HSE06-D3//r²SCAN+rVV10 gives HfCp2Me2 adsorbed on amorphous SiO2 with 4.1 Si-CH3 per nm² (coverage 0.69 per nm², intact) (remark: not checked against measurements; one small patch, and a learned potential made the glass) an adsorption energy (negative if bound) of -0.74 eV.
r²SCAN+rVV10 gives Zr(NMe2)4 adsorbed on amorphous Al2O3 with 7.2 OH per nm² (intact molecule, surface coverage 0.45 nm^-2) (remark: not checked against measurements; one small patch, and a learned potential made the glass; the surface is metastable, as it has a lower form; at best metastable, as a reacted form is lower in r2SCAN+rVV10) an adsorption energy (negative if bound) of -2.12 eV.
rev-vdW-DF2//r²SCAN+rVV10 predicts that AlEt3 adsorbed on hydroxylated monoclinic HfO2(-111), with 2.3 terminal OH and 2.3 bridging OH per nm² (intact molecule, surface coverage 0.76 nm^-2) (remark: not checked against measurements; counts from the monomer, though the vapour can be largely dimers; a bond of the surface opens) has an adsorption energy (negative if bound) of -1.83 eV.
ωB97M-V//r²SCAN+rVV10 gives Hf(OEt)4 adsorbed on β-Si3N4(0001) with 6.0 F and 6.0 NH per nm² (intact molecule, surface coverage 0.67 nm^-2) (remark: not checked against measurements; counts from the monomer, though the vapour can be largely dimers) an adsorption energy (negative if bound) of -1.10 eV.
r²SCAN+rVV10 gives CoCp2 adsorbed on bare Mo(110) (coverage 0.89 per nm², intact) (remark: this method missed its lab check; partly dissociated, with a bond stretched by over 18%) an adsorption energy (negative if bound) of -3.49 eV.
r²SCAN+rVV10//rev-vdW-DF2 gives CH3CHNH on Rh(111) (remark: the same calculation in rev-vdW-DF2 missed its lab check; the slab's lower magnetic state isn't used) an adsorption energy (negative if bound) of -1.88 eV and a formation energy (against CH4(g), NH3(g) and H2(g)) of 1.18 eV.
HSE06-D3//r²SCAN+rVV10 predicts that aniline adsorbed on bare rutile TiO2(110) (intact molecule, surface coverage 0.87 nm^-2) (remark: depends on the slab's thickness) has an adsorption energy (negative if bound) of -1.94 eV.
ωB97M-V//r²SCAN+rVV10 predicts that Si(OEt)4 adsorbed on Si(111), with one H on each top Si atom (intact molecule, surface coverage 0.87 nm^-2) (remark: not checked against measurements) has an adsorption energy (negative if bound) of -0.70 eV.
RPBE//rev-vdW-DF2 gives CH2CO on Ru(10-15) (remark: the same calculation in rev-vdW-DF2 missed its lab check) an adsorption energy (negative if bound) of -1.27 eV and a formation energy (against CH4(g), H2O(g) and H2(g)) of 2.68 eV.
RPBE-D3//r²SCAN+rVV10 gives H2O/Ge(111)-(2×2) adatom/rest-atom reconstruction (bare) (intact molecule, surface coverage 0.60 nm^-2) (remark: the same calculation in r2SCAN+rVV10 missed its lab check) an adsorption energy (negative if bound) of -0.21 eV.
RPA@PBEsol//r²SCAN+rVV10 gives SiMe3(OMe) adsorbed on hydroxylated monoclinic ZrO2(-111), with 4.5 bridging OH per nm² (intact molecule, surface coverage 0.75 nm^-2) (remark: not checked against measurements; a bond of the surface opens) an adsorption energy (negative if bound) of -0.85 eV.
rev-vdW-DF2 predicts that octafluorocyclobutane adsorbed on TiN(111), with a full layer of NH in the places of the next N (intact molecule, surface coverage 1.08 nm^-2) (remark: not checked against measurements; an idealized termination) has an adsorption energy (negative if bound) of -0.28 eV.